Relaxed structures from a DFT study of Si on Hf's site near the interface of Hf0.5Zr0.5O2/SiO2 on Si(001)

They can include metastable forms and reference structures, such as a clean host or a free molecule. Learned potentials proposed many of the starting structures, and made any amorphous part.

A periodic cell (H4Hf16O130Si123Zr16), relaxed in HSE06:
289
Lattice="10.8885 0 0 0 10.8885 0 1.0861 -0.355 38.0228" pbc="T T T"
O 2.865 2.722 0.171
O 8.325 8.116 0.249
Si 4.042 3.844 0.315
Si 9.479 9.257 0.306
Si 1.612 1.712 0.419
Si 2.018 7.033 0.405
Si 4.107 9.378 0.437
Si 7.223 6.96 0.529
Si 7.519 1.787 0.592
Si 9.181 3.564 0.629
Si 2.835 0.044 1.629
Si 0.251 8.127 1.568
Si 8.487 0.009 1.736
Si 5.678 2.767 1.67
Si 3.035 5.448 1.746
Si 0.109 2.744 1.849
Si 8.319 5.371 1.826
Si 5.636 8.181 1.752
Si 4.269 1.371 2.988
Si 9.787 6.785 3.018
Si 1.531 9.525 3.006
Si 1.553 4.145 3.074
Si 4.343 6.798 3.141
Si 7.028 9.564 3.054
Si 9.785 1.291 3.2
Si 6.923 4.095 3.17
Si 5.621 0.018 4.387
Si 2.918 2.73 4.378
Si 8.344 2.699 4.441
Si 0.209 5.475 4.448
Si 2.908 8.185 4.388
Si 8.395 8.158 4.372
Si 5.639 5.459 4.541
Si 0.252 10.829 4.493
Si 1.592 1.368 5.785
Si 6.968 1.359 5.776
Si 4.234 4.078 5.798
Si 9.718 4.087 5.775
Si 1.557 6.844 5.777
Si 7.045 6.833 5.804
Si 4.271 9.539 5.762
Si 9.722 9.497 5.789
Si 8.347 -0.005 7.101
Si 5.615 2.725 7.126
Si 11.083 2.722 7.124
Si 2.893 5.472 7.124
Si 5.642 8.186 7.13
Si 2.931 0.013 7.151
Si 8.373 5.445 7.157
Si 11.076 8.156 7.151
Si 4.287 1.378 8.509
Si 9.688 1.365 8.466
Si 1.537 4.119 8.47
Si 6.967 4.083 8.483
Si 4.269 6.81 8.483
Si 9.72 6.812 8.52
Si 1.544 9.529 8.486
Si 7.008 9.546 8.483
Si 5.671 0.022 9.838
Si 11.024 -0.022 9.81
Si 8.309 2.711 9.835
Si 2.925 2.791 9.81
Si 5.617 5.444 9.848
Si 2.92 8.18 9.842
Si 11.069 5.445 9.858
Si 8.335 8.175 9.857
Si 1.521 1.396 11.037
Si 9.638 4.107 11.163
Si 1.547 6.818 11.195
Si 6.955 6.817 11.203
Si 4.335 9.536 11.166
Si 9.664 9.54 11.24
Si 6.98 1.363 11.263
Si 4.278 4.105 11.254
Si 2.956 0.113 12.334
Si 11.002 2.673 12.384
Si 11.061 8.17 12.541
Si 5.632 2.732 12.64
Si 2.919 5.508 12.582
Si 8.302 5.474 12.564
Si 5.641 8.173 12.61
Si 8.275 -0.037 12.661
Si 1.647 9.626 13.63
Si 1.458 4.047 13.675
Si 4.219 1.327 13.911
Si 9.711 1.357 13.869
Si 9.678 6.843 13.928
Si 6.97 4.124 14.008
Si 4.213 6.902 14.023
Si 6.947 9.491 14.123
Si 0.495 0.192 15.011
Si 2.536 2.519 15.034
Si 10.871 5.191 15.046
Si 3.225 8.776 15.122
Si 8.665 2.971 15.193
Si 5.031 10.401 15.193
Si 5.809 5.753 15.306
Si 8.169 7.878 15.455
O 1.495 1.367 15.566
O 9.784 4.09 15.65
O 7.002 6.778 15.718
H 0.761 5.819 16.134
O 2.945 3.399 16.34
O 11.021 10.135 16.302
O 8.116 2.218 16.54
H 5.298 -0.083 16.603
O 2.389 8.635 16.554
O 5.14 5.359 16.735
O 8.766 8.144 16.973
Si 1.132 9.337 17.314
Si 2.486 3.494 17.886
Si 7.836 2.733 18.049
O 6.405 3.485 18.009
O 0.999 4.161 18.021
O 9.877 5.969 18.007
O 11.152 8.228 18.084
Si 5.283 4.641 18.167
Si 9.689 7.562 18.183
O 2.401 2.002 18.445
O 1.701 10.376 18.385
O 9.18 3.532 18.49
O 3.763 4.221 18.601
Si 10.427 4.578 18.638
O 7.574 1.516 19.068
Si 1.753 0.809 19.279
O 5.912 5.586 19.321
O 9.06 7.883 19.666
O 11.16 1.297 19.793
O 10.682 4.777 20.21
O 6.558 10.269 20.269
Si 7.474 0.706 20.441
O 2.628 0.513 20.568
O 8.989 0.311 20.852
Si 6.355 5.306 20.862
Si 10.341 1.11 21.161
O 7.813 4.679 21.165
Si 9.322 8.08 21.262
O 5.246 4.252 21.463
O 6.37 6.809 21.509
Hf 6.12 8.919 21.611
O 10.485 9.062 21.631
O 6.94 1.58 21.716
O 3.461 6.034 21.779
Zr 9.736 4.56 21.869
O 10.027 2.484 22.013
O 2.649 3.451 22.115
O 9.447 6.667 22.087
O 4.229 8.575 22.125
O 8.014 8.612 22.131
Si 3.847 4.514 22.204
O 11.26 0.442 22.34
O 1.673 7.832 22.293
Hf 2.602 1.097 22.425
Si 3.16 7.415 22.539
O 4.455 1.548 22.57
Si 5.956 1.202 22.938
O 5.946 10.434 23.047
O 11.281 4.885 23.225
Zr 0.732 9.309 23.248
Zr 7.667 6.748 23.387
O 2.582 10.165 23.387
O 6.452 5.165 23.774
O 1.581 2.021 23.86
O 3.886 4.629 23.881
O 8.856 5.001 23.962
Hf 10.476 1.668 24.124
O 5.985 7.781 24.098
Hf 1.889 3.964 24.236
O 3.459 7.344 24.194
O 6.108 2.05 24.338
O 8.633 2.196 24.373
Zr 4.523 9.478 24.406
O 10.667 -0.204 24.819
Zr 10.482 6.076 24.823
O 11.532 7.906 24.787
Zr 7.494 3.681 24.905
O 8.846 7.506 24.854
Hf 5.089 6.031 25.005
O 3.753 0.445 25.264
O 11.069 3.229 25.419
O 1.478 5.582 25.517
O 5.962 10.154 25.674
Zr 4.518 2.267 25.818
O 2.772 3.105 25.979
O 5.617 4.041 25.961
Hf 2.195 7.395 26.148
O 3.668 8.875 26.195
O 6.811 6.247 26.278
O 3.862 6.127 26.607
O 9.882 5.985 26.7
O 8.646 9.719 26.783
O 7.944 3.64 26.899
Hf 8.423 7.552 26.869
Hf 10.536 10.462 26.872
O 1.51 0.827 26.954
O 1.282 9.173 27.037
O 10.013 1.499 27.145
Zr 3.074 10.574 27.103
Hf 0.97 2.761 27.248
Zr 6.75 10.346 27.361
O 4.723 1.142 27.494
Zr 6.572 4.93 27.836
O 6.751 8.403 27.81
O 1.955 6.901 28.177
O 10.02 7.87 28.196
O 7.28 1.204 28.297
O 10.427 3.929 28.314
Hf 8.899 2.538 28.425
O 2.306 3.733 28.456
O 4.934 3.742 28.458
Zr 3.386 5.453 28.568
O 8.084 6.101 28.593
Hf 10.015 5.855 28.9
O 5.253 6.271 28.984
O 10.608 10.347 28.972
Zr 11.713 8.535 29.127
O 2.706 9.787 29.088
Zr 5.668 2.108 29.237
O 5.447 10.133 29.282
O 0.981 1.857 29.488
O 7.335 3.537 29.47
Hf 5.913 8.058 29.589
O 3.922 1.463 30.046
O 9.277 1.912 30.337
Hf 2.427 2.903 30.349
O 11.128 6.926 30.279
O 2.996 5.054 30.48
O 7.528 8.074 30.592
Hf 3.804 10.321 30.565
Zr 10.913 0.499 30.685
O 9.607 4.688 30.862
O 11.708 9.374 31.042
O 4.583 8.48 31.061
O 5.895 2.618 31.341
Zr 7.975 3.283 31.488
O 2.058 0.871 31.664
O 1.112 3.69 31.737
Si 10.645 4.502 32.074
Si 7.798 8.409 32.138
O 3.533 3.353 32.222
O 7.163 4.996 32.198
Hf 11.22 7.862 32.296
O 9.924 0.201 32.421
O 2.479 7.228 32.369
O 7.533 9.985 32.371
O 9.247 7.873 32.47
Si 4.901 2.623 32.633
Zr 2.574 5.19 32.562
O 7.811 1.743 32.716
O 3.314 9.854 32.737
O 11.308 5.8 32.751
Si 8.438 0.295 33.022
Si 2.854 0.491 33.045
O 4.379 1.118 32.983
O 6.579 7.639 32.98
O 4.816 5.979 33.075
Hf 4.126 7.964 33.115
O 9.835 3.588 33.177
Si 6.46 5.969 33.243
O 5.49 3.343 33.97
O 11.29 8.717 34.088
O 2.026 0.783 34.368
O 2.51 5.236 34.523
O 8.253 0.083 34.635
O 7.261 5.822 34.65
Si 10.048 3.424 34.833
O 3.47 7.641 34.958
O 11.568 2.859 35.171
O 3.536 2.542 35.434
O 8.851 2.495 35.351
O 9.704 4.892 35.401
O 9.335 7.447 35.388
Si 2.018 1.932 35.521
Si 5.153 2.816 35.49
Si 10.822 8.135 35.504
O 6.241 1.599 35.639
Si 8.562 6.044 35.605
Si 2.503 6.466 35.568
Si 7.846 1.255 35.665
O 11.89 6.982 35.882
O 5.461 3.814 36.742
O 10.847 9.219 36.741
O 1.921 1.231 36.979
O 2.928 5.878 37.021
O 7.928 5.974 37.096
O 8.188 0.79 37.161
H 5.833 9.59 37.242
H 10.737 3.626 37.317
O 4.099 7.898 38.004

A periodic cell (H4Hf16O130Si123Zr16, charge -1, net moment 1 μB), relaxed in HSE06:
289
Lattice="10.8885 0 0 0 10.8885 0 1.0861 -0.355 38.0228" pbc="T T T"
O 3.01 8.272 0.002
O 2.853 2.722 0.202
Si 4.028 3.848 0.316
O 8.31 8.105 0.262
Si 9.456 9.255 0.296
Si 1.596 1.715 0.432
Si 2.006 7.049 0.391
Si 7.193 6.958 0.517
Si 4.106 9.392 0.46
Si 7.499 1.782 0.602
Si 9.165 3.559 0.645
Si 2.822 0.049 1.649
Si 0.236 8.131 1.565
Si 8.474 0.004 1.744
Si 5.664 2.77 1.683
Si 3.016 5.455 1.74
Si 8.295 5.371 1.826
Si 5.627 8.179 1.77
Si 0.094 2.742 1.869
Si 4.261 1.372 3.007
Si 9.775 6.782 3.019
Si 1.519 9.519 3.018
Si 1.546 4.145 3.084
Si 7.023 9.559 3.072
Si 9.773 1.282 3.215
Si 6.913 4.091 3.185
Si 4.329 6.791 3.151
Si 5.615 0.012 4.405
Si 2.911 2.73 4.396
Si 2.898 8.177 4.403
Si 8.391 8.151 4.389
Si 8.336 2.692 4.459
Si 0.199 5.472 4.458
Si 0.244 10.821 4.511
Si 5.627 5.453 4.556
Si 6.964 1.349 5.801
Si 1.588 1.359 5.804
Si 4.23 4.07 5.821
Si 9.715 4.077 5.794
Si 1.551 6.833 5.796
Si 7.041 6.823 5.822
Si 4.267 9.529 5.781
Si 9.72 9.486 5.811
Si 8.346 -0.019 7.128
Si 11.081 2.711 7.148
Si 2.929 0.003 7.173
Si 5.612 2.714 7.152
Si 8.37 5.433 7.179
Si 2.89 5.462 7.15
Si 11.074 8.144 7.176
Si 5.641 8.175 7.153
Si 9.69 1.349 8.494
Si 4.287 1.363 8.537
Si 1.539 4.103 8.5
Si 6.971 4.068 8.511
Si 4.273 6.795 8.511
Si 9.722 6.794 8.547
Si 1.546 9.515 8.513
Si 7.011 9.528 8.514
Si 11.027 -0.038 9.841
Si 2.926 2.773 9.845
Si 5.677 0.009 9.868
Si 8.314 2.696 9.868
Si 5.622 5.426 9.88
Si 11.069 5.425 9.89
Si 2.925 8.167 9.87
Si 8.34 8.152 9.892
Si 1.521 1.379 11.078
Si 9.644 4.083 11.206
Si 1.555 6.799 11.221
Si 6.97 6.784 11.245
Si 4.345 9.521 11.195
Si 6.987 1.347 11.301
Si 4.29 4.081 11.291
Si 9.67 9.52 11.275
Si 2.967 0.098 12.367
Si 11.002 2.649 12.437
Si 8.31 5.433 12.624
Si 2.924 5.484 12.608
Si 11.072 8.148 12.573
Si 5.659 8.156 12.634
Si 8.286 -0.054 12.701
Si 5.646 2.711 12.692
Si 1.47 4.024 13.715
Si 1.662 9.604 13.656
Si 9.716 1.328 13.935
Si 4.227 1.304 13.955
Si 9.703 6.81 13.967
Si 4.238 6.871 14.032
Si 6.992 4.073 14.094
Si 6.964 9.465 14.16
Si 0.52 0.164 15.052
Si 2.552 2.508 15.088
Si 10.888 5.156 15.102
Si 3.239 8.727 15.132
Si 5.039 10.365 15.226
Si 8.684 2.911 15.321
Si 5.829 5.739 15.341
Si 8.207 7.856 15.493
O 1.509 1.351 15.597
O 9.802 4.056 15.701
O 7.029 6.765 15.731
H 0.787 5.775 16.186
O 11.063 10.101 16.337
O 2.947 3.404 16.381
O 2.386 8.534 16.541
H 5.302 -0.122 16.636
O 8.204 2.161 16.697
O 5.141 5.401 16.768
O 8.816 8.108 17
Si 1.186 9.3 17.338
Si 2.553 3.467 17.958
O 6.491 3.55 17.958
O 1.067 4.122 18.138
O 9.961 5.966 18.059
Si 7.889 2.762 18.19
Si 5.34 4.663 18.192
Si 9.732 7.554 18.24
O 11.185 8.247 18.153
O 1.866 10.34 18.331
O 2.557 1.953 18.463
O 9.261 3.542 18.576
O 3.836 4.216 18.628
Si 10.502 4.591 18.749
Si 1.937 0.734 19.29
O 7.517 1.707 19.34
O 5.973 5.596 19.345
O 9.066 7.894 19.691
O 11.333 1.215 19.769
O 6.653 10.255 20.125
O 10.741 4.853 20.307
O 2.833 0.355 20.547
Si 7.513 0.661 20.576
O 9.093 0.342 20.806
Si 6.44 5.258 20.88
Si 10.469 1.102 21.121
O 7.89 4.595 21.112
Si 9.255 8.12 21.303
Hf 5.983 8.831 21.329
O 5.352 4.235 21.492
O 6.461 6.742 21.534
O 3.064 2.991 21.562
O 4.156 8.13 21.615
O 10.409 9.106 21.71
O 3.185 5.677 21.832
O 10.153 2.491 21.935
Zr 9.743 4.571 21.946
O 6.994 1.235 22.02
Si 3.872 4.238 22.116
O 9.403 6.711 22.124
O 7.888 8.655 22.067
O 1.627 7.75 22.225
O 11.439 0.45 22.285
Hf 2.758 1.129 22.355
Si 3.098 7.196 22.392
O 5.556 10.183 22.681
Zr 0.828 9.291 23.193
Si 6.092 0.852 23.349
O 4.499 1.389 23.311
O 2.719 10.059 23.328
O 11.265 4.863 23.356
Zr 7.581 6.872 23.417
O 1.699 2.249 23.644
O 3.838 4.228 23.816
O 6.404 5.243 23.785
O 8.805 5.141 23.939
Hf 10.633 1.736 24.048
O 3.451 7.207 24.051
O 6.35 2.252 24.331
O 8.857 2.43 24.34
O 5.921 7.838 24.254
Zr 4.458 9.524 24.417
Hf 1.855 4.076 24.543
O 11.553 7.95 24.747
O 6.28 -0.101 24.817
O 10.829 -0.113 24.791
Zr 10.4 6.207 24.814
Zr 7.523 3.774 24.916
O 8.804 7.628 24.86
Hf 5.054 6.033 25.035
O 3.684 0.32 25.408
Zr 4.484 2.291 25.395
O 11.198 3.08 25.514
O 1.306 5.645 25.69
O 5.563 4.083 25.968
O 2.799 3.091 26.087
Hf 2.152 7.44 26.206
O 3.707 8.798 26.246
O 6.74 6.306 26.313
O 3.739 6.054 26.571
O 8.701 9.792 26.584
O 9.723 6.008 26.66
Zr 6.785 -0.245 26.847
Hf 10.62 10.472 26.824
O 7.889 3.635 26.936
Hf 8.345 7.662 26.862
O 1.177 9.062 27.06
O 1.684 0.744 27.169
O 5.012 1.325 27.208
O 10.073 1.481 27.204
Zr 3.429 10.563 27.297
Hf 1.039 2.625 27.372
O 6.668 8.728 27.585
Zr 6.519 4.947 27.842
O 1.932 6.915 28.228
O 9.902 7.863 28.201
O 7.31 1.089 28.31
O 10.381 3.926 28.327
Hf 8.884 2.517 28.404
O 2.269 3.758 28.527
O 4.909 3.841 28.562
Zr 3.359 5.482 28.589
O 7.978 6.148 28.632
Hf 9.908 5.842 28.868
O 5.177 6.452 28.889
O 4.981 10.218 28.981
O 10.52 10.338 28.962
Zr 5.63 2.087 29.1
Zr 11.611 8.52 29.122
O 2.489 9.743 29.15
O 7.29 3.484 29.447
Hf 5.78 8.289 29.352
O 0.934 1.873 29.555
O 3.847 1.471 29.91
O 9.218 1.893 30.342
O 11.028 6.894 30.268
Hf 2.411 2.925 30.376
O 7.365 8.329 30.435
O 2.992 5.077 30.517
Hf 3.577 10.362 30.571
Zr 10.819 0.482 30.655
O 9.541 4.654 30.89
O 4.572 8.631 31.008
O 11.607 9.367 31.059
O 5.84 2.554 31.316
Zr 7.906 3.249 31.451
O 2.067 0.859 31.669
O 1.083 3.711 31.76
Si 7.681 8.474 32.001
Si 10.595 4.493 32.089
O 3.504 3.343 32.239
O 7.102 4.964 32.182
O 2.432 7.237 32.318
Hf 11.102 7.843 32.257
O 9.122 7.889 32.314
O 9.863 0.197 32.424
O 7.443 10.02 32.401
Si 4.878 2.605 32.624
Zr 2.535 5.204 32.553
O 7.771 1.764 32.759
O 11.24 5.805 32.766
O 6.504 7.634 32.841
O 3.23 9.847 32.792
Si 8.385 0.305 33.034
O 4.345 1.112 33.025
Hf 4.09 7.976 33.024
Si 2.823 0.492 33.081
O 4.763 5.976 33.056
O 9.825 3.574 33.214
Si 6.409 5.981 33.184
O 5.462 3.332 33.969
O 11.185 8.717 34.053
O 1.973 0.82 34.384
O 2.474 5.255 34.526
O 7.213 5.886 34.607
O 8.227 0.087 34.656
Si 10.014 3.436 34.855
O 3.458 7.668 34.908
O 11.538 2.89 35.229
O 8.834 2.498 35.403
O 9.638 4.902 35.42
O 9.294 7.455 35.395
Si 1.987 1.958 35.542
O 3.509 2.556 35.468
Si 5.129 2.82 35.487
Si 2.493 6.509 35.533
Si 10.779 8.146 35.484
Si 8.5 6.062 35.584
Si 7.821 1.258 35.679
O 6.216 1.606 35.666
O 11.88 7.029 35.871
O 5.439 3.817 36.748
O 10.803 9.227 36.735
O 1.901 1.241 37.001
O 2.919 5.925 36.999
O 7.865 6.001 37.084
O 8.155 0.782 37.182
H 10.732 3.631 37.341
H 5.843 9.607 37.275

A periodic cell (H4Hf16O130Si123Zr16, charge -2), relaxed in HSE06:
289
Lattice="10.8885 0 0 0 10.8885 0 1.0861 -0.355 38.0228" pbc="T T T"
O 3.014 8.272 0.01
O 2.852 2.721 0.207
Si 4.028 3.846 0.328
O 8.31 8.103 0.264
Si 9.456 9.252 0.303
Si 1.597 1.713 0.442
Si 2.008 7.049 0.397
Si 7.193 6.958 0.527
Si 4.108 9.391 0.475
Si 7.499 1.78 0.614
Si 9.164 3.556 0.659
Si 0.237 8.13 1.573
Si 2.822 0.048 1.661
Si 5.664 2.769 1.695
Si 3.015 5.455 1.749
Si 8.475 0.001 1.753
Si 8.293 5.37 1.836
Si 5.629 8.177 1.784
Si 0.095 2.739 1.879
Si 4.261 1.372 3.02
Si 9.775 6.781 3.028
Si 1.519 9.518 3.028
Si 1.547 4.144 3.095
Si 7.025 9.558 3.085
Si 9.774 1.279 3.227
Si 6.912 4.092 3.197
Si 4.329 6.789 3.162
Si 5.616 0.012 4.414
Si 2.911 2.73 4.405
Si 2.898 8.177 4.41
Si 8.394 8.15 4.398
Si 8.336 2.691 4.464
Si 0.199 5.472 4.466
Si 0.245 10.819 4.52
Si 5.627 5.453 4.565
Si 6.966 1.349 5.808
Si 1.589 1.359 5.813
Si 4.231 4.069 5.831
Si 9.715 4.076 5.799
Si 1.553 6.833 5.803
Si 7.042 6.822 5.83
Si 4.267 9.528 5.789
Si 9.723 9.483 5.821
Si 8.348 -0.019 7.128
Si 11.081 2.711 7.148
Si 2.931 0.002 7.175
Si 5.615 2.713 7.154
Si 8.372 5.432 7.18
Si 2.891 5.462 7.152
Si 11.078 8.143 7.179
Si 5.642 8.175 7.154
Si 9.691 1.35 8.495
Si 4.289 1.363 8.538
Si 1.539 4.104 8.5
Si 6.973 4.067 8.512
Si 4.275 6.795 8.512
Si 9.724 6.793 8.548
Si 1.549 9.514 8.515
Si 7.013 9.528 8.513
Si 11.029 -0.037 9.835
Si 2.928 2.774 9.838
Si 5.68 0.009 9.863
Si 8.316 2.696 9.864
Si 5.624 5.425 9.875
Si 11.071 5.425 9.886
Si 2.93 8.167 9.866
Si 8.342 8.152 9.885
Si 1.523 1.38 11.07
Si 9.647 4.084 11.201
Si 1.558 6.798 11.215
Si 6.974 6.783 11.238
Si 4.35 9.519 11.191
Si 6.99 1.347 11.296
Si 4.292 4.08 11.284
Si 9.672 9.521 11.268
Si 2.971 0.099 12.354
Si 11.006 2.648 12.427
Si 8.313 5.434 12.615
Si 2.929 5.483 12.599
Si 11.074 8.149 12.562
Si 5.664 8.154 12.625
Si 8.289 -0.055 12.691
Si 5.648 2.712 12.683
Si 1.665 9.607 13.643
Si 1.475 4.023 13.707
Si 4.228 1.305 13.945
Si 9.719 1.329 13.924
Si 9.708 6.811 13.957
Si 4.242 6.871 14.024
Si 6.994 4.075 14.084
Si 6.969 9.463 14.152
Si 0.522 0.165 15.041
Si 2.555 2.508 15.082
Si 10.892 5.156 15.09
Si 3.24 8.727 15.118
Si 5.041 10.364 15.212
Si 8.687 2.914 15.306
Si 5.832 5.741 15.336
Si 8.214 7.855 15.486
O 1.51 1.351 15.591
O 9.805 4.058 15.691
O 7.035 6.764 15.725
H 0.79 5.773 16.177
O 11.066 10.101 16.326
O 2.95 3.399 16.38
O 2.387 8.53 16.527
H 5.303 -0.124 16.623
O 8.208 2.167 16.684
O 5.149 5.408 16.768
O 8.823 8.102 16.995
Si 1.192 9.301 17.327
Si 2.564 3.462 17.958
O 6.507 3.565 17.954
O 1.079 4.12 18.144
O 9.975 5.966 18.058
O 11.19 8.253 18.148
Si 7.899 2.765 18.179
Si 5.349 4.671 18.192
Si 9.739 7.554 18.239
O 1.88 10.343 18.312
O 2.572 1.95 18.468
O 9.274 3.54 18.567
O 3.847 4.214 18.622
Si 10.513 4.591 18.751
Si 1.947 0.727 19.287
O 7.524 1.701 19.317
O 5.973 5.601 19.353
O 9.071 7.89 19.688
O 11.34 1.206 19.755
O 6.654 10.253 20.114
O 10.74 4.851 20.31
O 2.832 0.334 20.546
Si 7.522 0.658 20.557
O 9.101 0.333 20.782
Si 6.44 5.26 20.889
Si 10.475 1.094 21.106
O 7.89 4.592 21.109
Si 9.265 8.119 21.303
Hf 5.982 8.84 21.336
O 3.068 2.967 21.538
O 5.358 4.229 21.496
O 6.473 6.743 21.547
O 4.172 8.094 21.567
O 10.429 9.095 21.697
O 3.179 5.647 21.819
O 10.152 2.486 21.913
Zr 9.738 4.567 21.948
O 7.011 1.248 21.996
Si 3.87 4.211 22.105
O 9.404 6.709 22.124
O 7.898 8.659 22.066
O 1.662 7.751 22.206
O 11.437 0.445 22.275
Hf 2.764 1.103 22.36
Si 3.126 7.172 22.378
O 5.57 10.192 22.681
Zr 0.867 9.281 23.179
Si 6.108 0.873 23.324
O 4.52 1.409 23.274
O 2.725 10.078 23.347
O 11.254 4.861 23.357
Zr 7.585 6.888 23.426
O 1.695 2.252 23.627
O 3.835 4.183 23.808
O 6.399 5.264 23.791
O 8.798 5.155 23.945
Hf 10.632 1.734 24.029
O 3.476 7.138 24.026
O 6.351 2.286 24.304
O 8.864 2.46 24.317
O 5.942 7.859 24.3
Hf 1.85 4.072 24.536
Zr 4.543 9.574 24.505
O 11.564 7.926 24.712
O 6.336 -0.058 24.796
O 10.809 -0.11 24.782
Zr 10.396 6.207 24.82
Zr 7.519 3.787 24.915
O 8.81 7.632 24.874
Hf 5.052 6.048 25.046
O 3.669 0.409 25.386
Zr 4.475 2.32 25.353
O 11.197 3.069 25.505
O 1.295 5.629 25.695
O 5.557 4.106 25.971
O 2.791 3.108 26.091
Hf 2.114 7.434 26.218
O 3.594 8.834 26.232
O 6.745 6.311 26.333
O 3.733 6.082 26.586
O 8.688 9.794 26.586
O 9.737 6.035 26.684
Zr 6.773 -0.242 26.839
Hf 10.606 10.488 26.806
O 7.878 3.628 26.938
Hf 8.34 7.663 26.876
O 1.662 0.727 27.146
O 1.028 8.983 27.054
O 5.047 1.344 27.191
O 10.061 1.495 27.205
Zr 3.482 10.601 27.276
Hf 1.036 2.615 27.36
O 6.654 8.73 27.588
Zr 6.505 4.94 27.848
O 1.9 6.899 28.24
O 7.316 1.074 28.322
O 10.374 3.925 28.335
O 9.824 7.856 28.289
Hf 8.876 2.521 28.405
O 2.257 3.753 28.532
O 4.897 3.834 28.572
Zr 3.345 5.479 28.587
O 7.96 6.111 28.657
Hf 9.892 5.836 28.896
O 5.161 6.453 28.897
O 4.975 10.227 28.978
O 10.499 10.345 28.971
Zr 5.624 2.069 29.091
Zr 11.579 8.516 29.115
O 2.48 9.727 29.084
Hf 5.765 8.292 29.349
O 7.275 3.47 29.453
O 0.936 1.865 29.556
O 3.833 1.457 29.899
O 11.03 6.892 30.292
O 9.216 1.901 30.352
Hf 2.41 2.922 30.375
O 7.344 8.332 30.44
O 2.99 5.075 30.522
Hf 3.521 10.344 30.543
Zr 10.807 0.485 30.649
O 9.533 4.656 30.905
O 4.543 8.633 30.997
O 11.646 9.375 31.056
O 5.832 2.549 31.328
Zr 7.893 3.244 31.45
O 2.07 0.864 31.673
O 1.078 3.715 31.759
Si 7.677 8.479 32
Si 10.591 4.495 32.1
O 3.498 3.341 32.246
O 7.1 4.963 32.19
O 2.428 7.237 32.324
Hf 11.109 7.848 32.251
O 9.125 7.905 32.305
O 9.857 0.184 32.425
O 7.434 10.022 32.409
Si 4.873 2.605 32.635
Zr 2.53 5.203 32.552
O 7.774 1.764 32.767
O 11.236 5.808 32.777
O 6.503 7.636 32.844
O 3.225 9.848 32.796
Si 8.382 0.303 33.039
Hf 4.087 7.98 33.02
Si 2.826 0.494 33.084
O 4.345 1.117 33.054
O 4.762 5.98 33.057
O 9.831 3.573 33.229
Si 6.407 5.983 33.187
O 5.459 3.338 33.979
O 11.183 8.715 34.056
O 1.971 0.822 34.387
O 2.479 5.255 34.528
O 7.212 5.889 34.612
O 8.227 0.087 34.662
Si 10.016 3.436 34.868
O 3.459 7.671 34.907
O 11.54 2.89 35.243
O 8.836 2.496 35.413
O 9.634 4.9 35.434
O 9.294 7.454 35.398
O 3.509 2.556 35.479
Si 5.129 2.821 35.496
Si 2.496 6.51 35.534
Si 10.781 8.144 35.487
Si 1.988 1.954 35.551
Si 8.498 6.063 35.592
Si 7.822 1.257 35.688
O 6.218 1.607 35.672
O 11.881 7.026 35.871
O 10.805 9.223 36.74
O 5.44 3.816 36.758
O 1.905 1.234 37.008
O 2.924 5.93 37.002
O 7.861 6.005 37.091
O 8.153 0.781 37.191
H 5.845 9.608 37.291
H 10.729 3.627 37.354
